Simulation summary

RbCuO2 (C2/c), (100) surface, 9.6 Å film by DFT-HSE06 -> calculated minimum direct band gap 2.133 eV